When the (010) face of Mg₃Se₂S [Cc] is calculated with r2SCAN, the surface energy σ is 0.6 J m⁻². We ran r2SCAN+U on the (01-1) surface of ZrTi2O6 [P1] and found that its surface energy σ is 1.3 J m⁻². When the (021) face of B₄C [Cm] is calculated with r2SCAN+rVV10 (remark: may be polar), the surface energy σ is 3.6 J m⁻². When the (021) face of Tl₂Sn₂S₅ [C2/c] is calculated with r2SCAN+rVV10, the surface energy σ is 0.3 J m⁻².